First-principles data

Calculations on Ba₇Hf₄O₁₇ (C2/c) (gap: HSE06, wavelength: 589, thickness: 500) with r2SCAN with spin-orbit coupling, by independent particles and with the shift to HSE06's gap, at 589 nm yield a refractive index at 589 nm, if that lies below the direct gap with spin-orbit coupling of 2.00 and a birefringence at 589 nm, if that lies below the direct gap with spin-orbit coupling of 0.011.